{"compound": "SiO2/Si0.75Ge0.25(110) strained to Si", "system": "Si dangling bond (backed by three Si, a centre of the Pb family) near the interface, 0.9 Å into the Si0.75Ge0.25 from interface 1, total charge 0, reaction: Si• + NH3 → Si-NH2 + H", "method": "DFT-r2SCAN", "remark": "one path at one site in one model; the bonds that change differ from those named; the released atom ends up bonded, not free; not checked against measurements", "energy of the transition state with respect to the neutral dangling bond plus free NH3 [eV]": 0.74}